Computed values

Compound & Symmetry & Functional & Electronic permittivity & Lowest optical vibration at Γ [cm⁻¹] & Highest vibration at Γ, with the longitudinal shift [cm⁻¹] \\
\hline
NaCuTe & P4/nmm & r²SCAN & 7.49 & -27 & 182 \\
trigonal WIn$_2$Ba$_3$O$_9$ & P$\bar{3}$m1 & r²SCAN & 4.49 & 34 & 824 \\
monoclinic SrBrO$_4$Cl & Cm & r²SCAN & 3.34 & 65 & 840 \\
trigonal Au$_2$ThP$_2$ & P$\bar{3}$m1 & r²SCAN & 24.84 & 48 & 261 \\